{"formula": "In2Sb2Te5S", "sg": "Cm", "xc": "HSE06+D3(BJ)", "enthalpy of formation [eV per atom]": -0.28}
{"formula": "HfZrS3", "sg": "No. 12", "xc": "r2SCAN", "enthalpy of formation [eV per atom]": -1.84}
{"formula": "HfZr3Ta2W2Si4", "sg": "No. 6", "xc": "TM", "remark": "doubtful: it includes the strain energy of another functional's geometry", "enthalpy of formation [eV per atom]": -0.82}
{"formula": "TaWMoSe6", "sg": "Cm", "case": "sheet, 1 layer", "xc": "rVV10", "enthalpy of formation [eV per atom]": -0.49}
{"formula": "Ti5Si", "sg": "No. 155", "xc": "MACE-MPA-0 (machine-learned potential)", "enthalpy of formation [eV per atom]": -0.27}
{"formula": "La2Cu2O5", "sg": "No. 12", "xc": "MACE-MPA-0 (machine-learned potential)", "enthalpy of formation [eV per atom]": -2.31}
{"formula": "Ti2CrSi2", "sg": "No. 127", "xc": "LDA", "enthalpy of formation [eV per atom]": -0.68}
{"formula": "InGa3N2As2", "sg": "P3m1", "xc": "TM", "remark": "doubtful: it includes the strain energy of another functional's geometry", "enthalpy of formation [eV per atom]": 0.01}